Computed values

Crystal, Functional, Remark, BDE(0 K) [eV]
cleavage of the Al(OH)2–OH bond in gas-phase Al(OH)3, CCSD(T)//ωB97X-D3(BJ), not checked against measurements, 5.56
gas-phase AsH2I fragmenting into AsHI and atomic hydrogen, CCSD(T)//ωB97X-D3(BJ), not checked against measurements, 2.92